With HSE06 hybrid DFT, we obtain for hexagonal NbAgRu in P6_3/mmc, hexagonal a calculated band gap of 0.00 eV.

Calculations on orthorhombic MgS2 in Pnnm, orthorhombic with DD-r2SCANH yield a calculated band gap of 3.58 eV.